Computed values

Within r2SCAN, TiCoCu [P4/nmm] is found to have a density of states within about 0.4 eV of the Fermi energy of 0.522 states/eV per atom, a spin polarization near the Fermi level of -31.00 % and a largest on-site spin moment of 1.265 μB. Within r2SCAN, barium-site cesium (Cs_Ba) in Ba2HfMoO6 [Fm-3m] (1 in 8) is found to have a density of states within about 0.4 eV of the Fermi energy of 0.277 states/eV per atom, a spin polarization near the Fermi level of 97.31 %, a net spin magnetic moment per cell of 7 μB and a largest on-site spin moment of 1.088 μB. Sr2Mg2AgAu3Zn2 [C2] was studied in PBEsol, where its density of states within about 0.4 eV of the Fermi energy equals 0.467 states/eV per atom and its energy relative to the composition-weighted average of SrMgAg2Zn and SrMgAu2Zn in their Imm2 forms equals -11.68 meV/atom. Cobalt-site manganese (Mn_Co) in delafossite PdCoO2 (1 in 7) was studied in r2SCAN+rVV10, where its density of states within about 0.4 eV of the Fermi energy equals 0.316 states/eV per atom, its spin polarization near the Fermi level equals 4.11 %, its net spin magnetic moment per cell equals 3.307 μB and its largest on-site spin moment equals 2.786 μB. Tantalum-site manganese (Mn_Ta) in D022 TaAl3 (20% Mn) was studied in r2SCAN, where its density of states within about 0.4 eV of the Fermi energy equals 0.184 states/eV per atom, its spin polarization near the Fermi level equals -12.25 %, its net spin magnetic moment per cell equals 2.381 μB and its largest on-site spin moment equals 2.964 μB. Nickel-site cobalt (Co_Ni) in Y3NiAl3 [P-1] (1 in 4) was studied in vdW-DF2, where its density of states within about 0.4 eV of the Fermi energy equals 0.917 states/eV per atom. Within r2SCAN, Ca2PdCuP2 [Amm2] (remark: doubtful) is found to have a density of states within about 0.4 eV of the Fermi energy of 0.244 states/eV per atom. Molybdenum-site rhenium (Re_Mo) in WMoRh2Co4 [Amm2] (1 in 4) was studied in optPBE-vdW, where its density of states within about 0.4 eV of the Fermi energy equals 0.863 states/eV per atom, its spin polarization near the Fermi level equals -2.00 %, its net spin magnetic moment per cell equals 6.325 μB and its largest on-site spin moment equals 0.526 μB. Within SCAN, gamma-TiAl [P4/mmm] is found to have a density of states within about 0.4 eV of the Fermi energy of 0.782 states/eV per atom. A neutral scandium antisite on the indium site (Sc_In) (site 2 of 2) in Sc12TiIn3 [P4/mmm] (32-atom cell) was studied in PBEsol, where its density of states within about 0.4 eV of the Fermi energy equals 1.440 states/eV per atom. Within SCAN+rVV10, CaYIn6 [P4/mmm] is found to have a density of states within about 0.4 eV of the Fermi energy of 0.432 states/eV per atom. Palladium-site nickel (Ni_Pd) (14-fold site) in MgYPd5P2 [P4/mmm] (1 in 20) was studied in HSE06, where its density of states within about 0.4 eV of the Fermi energy equals 0.189 states/eV per atom. A neutral hafnium monovacancy (V_Hf) in HfCoSi [P4/nmm] (24-atom cell) was studied in r2SCAN+rVV10, where its density of states within about 0.4 eV of the Fermi energy equals 0.566 states/eV per atom. Within PBEsol, La2Ni3IrGe4 [Cmm2] is found to have a density of states within about 0.4 eV of the Fermi energy of 0.678 states/eV per atom. Within r2SCAN+SOC, a neutral lanthanum interstitial (La_i) in La3Te2S [P-3m1] (24-atom cell) is found to have a density of states within about 0.4 eV of the Fermi energy of 0.566 states/eV per atom. Within r2SCAN+SOC, Hf3Zr2C2N3 [I4mm] is found to have a density of states within about 0.4 eV of the Fermi energy of 0.244 states/eV per atom.